First-principles data

hydroxylated m-ZrO₂(-111) surface (4.5 bridging OH/nm²), reaction [C4H9S]* + HfCl4 → Cl* + [C4H9S]HfCl3 at a full inhibitor layer of butanethiol (bound by BuSH + OH* → C4H9S* + H2O; 3.0 per nm²), 1.33 nm² periodic slab model by rev-vdW-DF2//r2SCAN+rVV10 (remark: not checked against measurements) -> reaction energy to the fully separated products, referenced to the separated reactants 0.79 eV
the reaction C6H6* → cyclo[CCHCHCHCHCH]* + H* on Si-terminated TiSi(210) (axes b < c < a) by r2SCAN+rVV10//rev-vdW-DF2 (remark: not checked against measurements) -> ΔE_rxn (species adsorbed separately) 0.13 eV
the reaction SiBr3CH3* → SiBr2CH3* + Br* on W(110) by RPBE//rev-vdW-DF2 (remark: not checked against measurements) -> ΔE_rxn (species adsorbed separately) -2.49 eV
CH₂NH₂* → CH₂* + NH₂* on Al-terminated RuAl(100) by optB88-vdW//rev-vdW-DF2 (remark: not checked against measurements) -> ΔE_rxn (species adsorbed separately) -0.26 eV
transformation of surface-bound Ti(NH₃)Cl₃ into surface-bound Ti(HCl)(NH₂)Cl₂ on the nitrogen/titanium-terminated (100) face of TiN by optB88-vdW//rev-vdW-DF2 (remark: this method puts whole depositions too far uphill) -> ΔE_rxn (species adsorbed separately) 1.32 eV
pristine Mo(110), reaction MoOCl4 → MoOCl3* + Cl* at a full inhibitor layer of (dimethylamino)trimethylsilane (bound by SiMe3(NMe2) → SiC5H14N* + ½ H2; 2.0 per nm²), 1.54 nm² periodic slab model by r2SCAN+rVV10 (remark: not checked against measurements; the inhibitors move aside, over an unknown barrier) -> ΔE_rxn (separated reactants → adsorbed products) -6.08 eV
cyclo[CH(CH₂CH₃)CH₂CH₂CH₂CH₂]* → cyclo[C(CH₂CH₃)CH₂CH₂CH₂CH₂]* + H* on Ni-terminated δ-Ni₂Si(100) (axes b < a < c) by RPBE//rev-vdW-DF2 (remark: not checked against measurements) -> ΔE_rxn (species adsorbed separately) 0.81 eV
amorphous SiO2 with one OH group to six Si (modelled as Si36O75H6), reaction Si-O + HCl → Si-Cl + H-O of one molecule with one Si-O bond, at one 1.6 Å bond picked as typical, with the attacked Si bonded to 4 O, and the leaving O to 2 Si at an angle of 150° to the bond by r2SCAN on r2SCAN+rVV10 geometries (remark: the same calculation in r2SCAN+rVV10 missed its lab check on reaction energies; the glass is a bond-switching model) -> reaction energy ΔE referenced to the isolated molecule and the bare glass, negative if favorable 0.77 eV
clean Si(001)-2×1 with rebonded SB steps, reaction GeH2(g) → GeH2* (addition to dangling bonds; the Ge atom bridges the two sites) at two neighbouring rebonded atoms at a step's foot (bare Si and bare Si), 4.73 nm² cell by HSE06-D3(BJ)//r2SCAN+rVV10 (remark: not checked against measurements; a structure isn't fully relaxed; the steps were kept buckled, though a level form with spins is lower in some methods) -> product energy referenced to the separated reactants -3.43 eV
model SiOCH: methylated a-SiO₂, 2.8 Si-CH₃ nm⁻², 1.4 OH nm⁻², reaction O-H* + SiMe2(NMe2)2 → O-SiMe2(NMe2)* + HNMe2 (SiMe2(NMe2)2 = bis(dimethylamino)dimethylsilane), 1.45 nm² periodic slab model by optB88-vdW//r2SCAN+rVV10 (remark: not checked against measurements; one patch of a glass that a learned potential made; the slab may have a lower form) -> ΔE_rxn (separated reactants → adsorbed products) -1.78 eV, reaction energy to the fully separated products, referenced to the separated reactants -1.20 eV, reaction energy for desorption of the gaseous product 0.57 eV
hydrogenated amorphous silicon carbonitride (SiCN:H) with 39% H (modelled as Si36N22C28H54), reaction Si-H + NH3 → Si-NH2 + H2 of one molecule with one Si-H bond, at one 1.49 Å bond picked for a low product, with the attacked Si bonded to 1 H, 2 N and 1 C, and the leaving H to 1 Si by PBE0-D3(BJ) on r2SCAN+rVV10 geometries (remark: the same calculation in r2SCAN+rVV10 missed its lab check on reaction energies; the glass is a bond-switching model) -> energy change on reaction (starting from the free gas and the empty glass, by-product lost to the gas phase, negative if energetically favoured) -0.62 eV
vitreous Al₂SiO₅, reaction Si-O + HF → Si-F + H-O of one molecule with one Si-O bond, one site chosen for a low-lying TS, bond length 1.72 Å, attacked Si neighbors: 5 O, leaving O neighbors: 1 Si + 2 Al, angles to the bond: 98°, 132° by rev-vdW-DF2 on r2SCAN+rVV10 geometries (remark: the same calculation in r2SCAN+rVV10 missed its lab check on reaction energies; a learned potential made the glass; the search is unsure in glasses with a metal; the molecule splits at another bond first) -> reaction energy ΔE referenced to the isolated molecule and the bare glass, negative if favorable -0.34 eV
formation of MoI₃* and NH* from Mo(NH)I₃* on the Mo/N-terminated (001) facet of β-phase Mo₂N by optB88-vdW//rev-vdW-DF2 (remark: this method puts whole depositions too far uphill; the program warned about an electronic state) -> ΔE_rxn (species adsorbed separately) 0.41 eV
SiH₃F* → SiH₃* + F* on the Mo/Si-terminated (110) surface of tetragonal MoSi₂ by r2SCAN+rVV10//rev-vdW-DF2 (remark: not checked against measurements) -> ΔE_rxn (species adsorbed separately) 0.51 eV
O₂ dissociation (O₂* → 2 O*) on Ru(0001) with 1.9 preadsorbed acac ligands per nm², 1.59 nm² cell, acac: acetylacetonate by optB88-vdW//rev-vdW-DF2 (remark: not checked against measurements; an adsorbed state may be short-lived) -> ΔE_rxn (species adsorbed separately) -3.20 eV
reaction Al(CH3CH(CH3)O)(N(CH3)2)2* → Al(CH3CH(CH3)O)(N(CH3)2)* + N(CH3)2* on Al-terminated γ-TiAl(110) by RPBE//rev-vdW-DF2 (remark: this method puts whole depositions too far uphill) -> ΔE_rxn (species adsorbed separately) -0.09 eV